UI2Br2 (C2/c) | r2SCAN+rVV10 | dNN(U–Br): 2.86 Å | dNN(U–I): 2.88 Å
NaBiW2O8 (I-4, #82) | r2SCAN meta-GGA | dNN(W–O): 1.79 Å | dNN(Bi–O): 2.44 Å | dNN(Na–O): 2.48 Å
Nb2V3W6 (C2/m, #12) | r2SCAN meta-GGA | dNN(V–W): 2.66 Å | distance between nearest tungsten atoms: 2.66 Å | dNN(Nb–V): 2.73 Å
NiRh3Ge4 (Pm, #6) | r2SCAN meta-GGA | dNN(Ni–Ge): 2.42 Å | dNN(Rh–Ge): 2.43 Å
LaMg6Ni6 (Immm, #71) | r2SCAN meta-GGA | distance between nearest nickel atoms: 2.56 Å | dNN(Mg–Ni): 2.60 Å | dNN(La–Mg): 2.98 Å
Y2MnIr3 (P6_3/mmc, #194) | r2SCAN meta-GGA | dNN(Mn–Ir): 2.61 Å | dNN(Y–Ir): 3.02 Å
C10H10Br2Cu2N2 (P-1) | r2SCAN+rVV10 | dNN(H–C): 1.08 Å | dNN(N–C): 1.33 Å | dNN(N–Cu): 1.93 Å | dNN(Cu–Br): 2.41 Å
AuIn3Sn2S8 (R3m, #160) | r2SCAN meta-GGA | dNN(Au–S): 2.48 Å | dNN(Sn–S): 2.55 Å | dNN(In–S): 2.64 Å